Within r2SCAN+rVV10, a single Cu adatom on the Ru(0001) surface whose outermost layer is one-quarter Zr (remark: the added element's arrangement is assumed) is found to have a distance to the nearest Ru atom (at its lowest site) of 2.50 Å, a height above the clean surface's outermost atom (at its lowest site) of 1.48 Å, a Bader charge (at its lowest site) of -0.13 e and a magnitude of its Hirshfeld spin moment (at its lowest site) of 0.00 μB.